DFT results

Task: estimate the MACE-MPA-0 (machine-learned potential) result for Ta2ZrC3 (space group Pmmn).
Answer: volume 11.7 Å³ per atom

Q: What does rev-vdW-DF2 give for BiNbCl (space group P3m1)?
A: The volume is 24.1 Å³ per atom.

Q: What does MACE-MPA-0 (machine-learned potential) give for Ni6Ge2P (space group P-62m)?
A: The volume is 11.8 Å³ per atom.

Q: What does PBE give for LuNbO4 (space group P21)?
A: The volume is 12.0 Å³ per atom.